{"formula": "S5 Se2 Te1 Zn8", "sg": "P3m1, no. 156", "xc": "PBEsol", "photon energy at which the absorption coefficient reaches 10 μm⁻¹ [eV]": 3.010, "power reflection coefficient at 589 nm [%]": 24.43, "refractive index at a wavelength of 589 nm": 2.948, "extinction coefficient k at 589 nm": 0.138, "refractive index at a wavelength of 193 nm": 1.985, "extinction coefficient k at 193 nm": 2.253}
{"formula": "Mo1 Os1 Ta2", "sg": "Fm-3m, no. 225", "case": "+1.5% biaxial strain in the (111) plane", "xc": "AM05", "D(E) averaged from about 0.2 eV below to about 0.2 eV above EF [states/eV per atom]": 0.271, "mean magnitude of the group velocity on the Fermi surface [10⁵ m/s]": 4.716}